With r²SCAN, we obtain for interstitial hydrogen near the interface between amorphous La2O3 and the underlying amorphous SiO2 (in amorphous La2O3, 3.1 Å away from interface 1, relaxed coordination 1 × La + 1 × O in charge state +1 and 3 × La in charge state -1) (remark: one site in one model; a metastable level in HSE06; the H stays a proton, with its electrons on the stack's own atoms; the same calculation in HSE06 missed its lab check) a +1/0 trap level above the valence band edge of amorphous La2O3 of 3.30 eV and a 0/-1 trap level above the valence band edge of amorphous La2O3 of 1.84 eV.
Calculations on an O vacancy near the interface of amorphous La2O3 on amorphous HfO2 (0.5 Å into the amorphous HfO2 from interface 1, at a site bonded to 2 Hf + 2 La) with TASK (remark: one site in one model; the same calculation in HSE06 missed its lab check) yield a +1/0 trap level above the valence band edge of amorphous La2O3 of 3.21 eV and a 0/-1 trap level above the valence band edge of amorphous La2O3 of 3.58 eV.